DFT results

Calculations on the removal of one surface atom as HfF4(g) on amorphous HfO₂, initial OH coverage 6.7 nm⁻², adsorbed HF amount 5.0 nm⁻² (1.20 nm² slab cell) with rev-vdW-DF2//r²SCAN+rVV10 (remark: not checked against measurements; a rebuilt layer, which a real surface needn't reach; an upper bound; one patch of a glass that a learned potential made) yield an E_rem, lowest value among the sites found, any ligands sourced from the surface of 3.17 eV.
With HISS, we obtain for an O vacancy near the interface of amorphous HfO2 on amorphous Al2O3 (0.5 Å into the amorphous Al2O3 from interface 2, at a site bonded to 2 Al + 1 Hf, Fermi level at the VBM of amorphous HfO2, against O2 molecules) (remark: one site in one model; not checked against measurements) a defect formation energy E_f for q = +1 of 2.52 eV, a defect formation energy E_f for q = 0 of 5.97 eV, a defect formation energy E_f for q = -1 of 11.75 eV and a defect formation energy E_f for q = -2 of 17.36 eV.
Calculations on PdTl₂ in I4/mcm (structure optimized with r2SCAN) with PBEsol yield an areal ballistic conductance for transport normal to the (001) plane of 0.444 ×10¹⁵ S/m², an areal ballistic conductance for transport normal to the (100) plane of 0.521 ×10¹⁵ S/m², an areal ballistic conductance for transport normal to the (110) plane of 0.503 ×10¹⁵ S/m², an areal ballistic conductance for transport normal to the (101) plane of 0.468 ×10¹⁵ S/m² and an areal ballistic conductance for transport normal to the (111) plane of 0.493 ×10¹⁵ S/m².
Calculations on the reaction MoCl5 → MoCl4* + Cl* at a full inhibitor layer of acetylacetone (enol) (bound by Hacac + OH* → C5H7O2* + H2O; 3.1 per nm²) on amorphous Ta₂O₅ surface bearing 4.7 OH groups per nm² (1.27 nm² slab cell, gas phase at 10 Pa) with transition-state theory on optB88-vdW//r²SCAN+rVV10 (remark: not checked against measurements; from a constrained structure, not a true saddle; one patch of a glass that a learned potential made; other bonds change too; the slab has a lower form; with estimated vibrations) yield an Arrhenius activation energy of the reaction from the adsorbed state at 400 °C of 0.63 eV, a log10 k_fwd (k_fwd in s⁻¹, adsorbed reactant) at 400 °C of 8.5 and a log10 of the site-normalized forward reaction rate in s⁻¹ at 400 °C, treating the reaction as irreversible of 3.2.
Calculations on O_i defect in amorphous In-Ga-Zn oxide, cation ratio In:Ga:Zn = 1:3:2 (peroxide-type site, coordination in charge state 0: O_a (Ga 1.92 Å, Zn 2.12 Å), O_b (Ga 1.89 Å, Zn 2.00 Å)) with HSE06 (remark: a learned potential made the glass; not checked against measurements, and a related check on crystals missed; a single hole may be bound too weakly; one site in one model) yield an effective two-electron correlation energy (U_eff) of -0.76 eV.
With HSE06, we obtain for V_N near the SiO₂/Si₃N₄ interface (5.0 Å from interface 2 in a-Si₃N₄, coordinated by 3 Si) (remark: one site in one model; the glass itself may hold the carrier; not converged with the cell's size; this method missed its lab check) a vertical CTL (-1 → -2) referenced to the VBM of a-Si₃N₄ of 5.00 eV, a structural relaxation energy after vertical charging, q = -1 to q = -2 of 0.78 eV, a vertical CTL (-2 → -1) referenced to the VBM of a-Si₃N₄ of 3.29 eV, a structural relaxation energy after vertical charging, q = -2 to q = -1 of 0.94 eV and a mass-weighted distortion ΔQ (-1/-2) of 3.4 amu^½ Å.
With r2SCAN, we obtain for interstitial hydrogen in amorphous indium gallium oxide (In:Ga = 1:5) (sample #3 (180 atoms), Fermi level at the CBM, relative to ½H₂) (remark: a learned potential made the glass; not checked against measurements; includes a lasting rearrangement of the glass) a lowest formation energy over all sites for a hydroxyl next to two trapped electrons at charge -1 of 0.55 eV.
Calculations on m-phase HfO₂ (P21/c) containing aluminum at 6.25% and phosphorus at 6.25% of all cations (no applied stress, one SQS realization with cell contents Hf₂₈Al₂P₂O₆₄) with r²SCAN+rVV10 (remark: not checked against measurements) yield a Hill-averaged bulk modulus of 201 GPa and a G_H of 90 GPa.